Simulation summary

We ran HSE06 on the point defect $\mathrm{Mn_{i}}$ in Ge-I (at the measured lattice, charge +1, spin 2, about C3v symmetry, nucleus: Ge with 4 Ge at 2.45 Å, 4.91 Å from the atom with the most spin) (remark: the isotropic part lacks core polarization) and found that its ⁷³Ge principal hyperfine coupling constant of smallest magnitude is 3.61 MHz, its ⁷³Ge A-tensor principal component (second largest in magnitude) is 3.94 MHz and its principal ⁷³Ge HFCC of greatest magnitude is 3.94 MHz.
We ran RPBE on Zn segregated to the coincidence interface between Mo(110) and Si-terminated 3C-SiC(111) (1 solute per 0.84 nm², 6:5 surface unit cell match, twist angle 19.5°, SiC strain 2.3% and 0.2%) (remark: the same calculation in r2SCAN missed its lab check; an idealized interface, with no sites tried inside the SiC) and found that its change in ideal work of separation per segregant atom, Rice-Wang thermodynamic model, segregant on the Mo fracture surface (negative if embrittling) is -1.24 eV.
When a C atom (bonded to 2 H, N and C) of intact adsorbed (3-aminopropyl)triethoxysilane on Ru(0001), with a quarter layer of O in hcp hollows (2×2) (coverage 0.57 per nm²) is calculated with r2SCAN ΔSCF on r2SCAN+rVV10 geometries (remark: its lab check passed, but had no case like this), the C 1s BE (vs. E$_F$, one-point calibration to experiment) is 285.90 eV.
When TaBr$_5$* + H* → TaBr$_4$* + HBr* on Si-terminated TaSi$_2$(10$\bar{1}$2) with a H precoverage of 13.8 per nm² (1.53 nm² surface supercell) is calculated with RPBE//rev-vdW-DF2 (remark: the barrier may be too high, as the path starts above the reactants' lowest state; the layer rearranges into a higher form than its reference, and a lower one may exist; it binds differently on the clean surface), the transition-state energy relative to that on the clean surface, both referenced to the gas phase is 1.12 eV.
When the reaction of SiH$_2$I$_2$ with CH$_3$C(O)OH to form SiH$_2$IOC(CH$_3$)(O) and HI in the gas phase is calculated with ωB97X-D3(BJ), the bond length r(Si–I) (reactant 1, reacting bond) is 2.41 Å, the Mayer bond index for the Si-I bond that reacts in the first reactant is 1.18, the Hirshfeld atomic charge on silicon in reactant 1 is 0.24 e, the d(H–O) of the reacting bond in the second reactant is 0.97 Å and the MBO of the reacting H–O bond in reactant 2 is 0.95.
We ran r²SCAN on interstitial F at the C core of the basal 30° Shockley partial in SiC in P63mc (4H polytype, Burgers vector 1/3⟨1-100⟩, line along ⟨11-20⟩, glide plane (0001), core structure: glide set, with its core atoms paired along the line, one defect per 12.3 Å of line) and found that its nearest-neighbor distance of F in bulk, q = -1 is 1.86 Å and its q_Löwdin(F), bulk, defect charge -1 is -0.44 e.
We ran HSE06 on the point defect $\mathrm{Y_{Ti}}$ in rutile (TiO$_2$) (charge 0, spin 1/2, about C1 symmetry, nucleus: O with 3 Ti at 1.92 to 2.05 Å, 2.75 Å from the atom with the most spin) and found that its ¹⁷O hyperfine coupling (A$_{xx}$ + A$_{yy}$ + A$_{zz}$)/3 is -5.06 MHz, its anisotropic part b of the ¹⁷O hyperfine interaction (A∥ = a$_{iso}$ + 2b) is -4.47 MHz, its local spin population from Voronoi analysis is 0.024 electrons, its net s-electron spin within the atom's projector augmented-wave sphere is 0.001 electrons and its p-orbital spin population in the atom's PAW sphere is 0.022 electrons.
When the ligand transfer Cl* + Si(CH3)3(NMe2) → NMe2* + SiCl(CH3)3, which hands NMe2 to a top Cu atom (originally bonded to 3 Cl) on (110) CuCl (surface unit cell of 1.60 nm²) is calculated with r2SCAN+rVV10 (remark: the whole slab distorted, so it may not be the real surface), the Bader charge on the reacting Cl atom in the transition state is -0.71 e, the Bader charge on the reacting Si atom in the transition state is 2.85 e and the Bader charge on the reacting N atom in the transition state is -1.09 e.